At the DFT-r2SCAN level, Y$_3$ScCu$_4$ (Im$\bar{3}$m) (+1% (111) biaxial strain, out-of-plane dimension fixed) shows a mean distance to the nearest neighbour of 2.953 Å, a shortest distance from Sc to its first shell of neighbours of 2.953 Å and a longest distance from Sc to its first shell of neighbours of 2.979 Å. At the PBE+D3(BJ) level, LiZr4N4Cl4 (R-3m) (+0.75% biaxial strain in the (0001) plane) shows a volume of 16.7 Å³ per atom.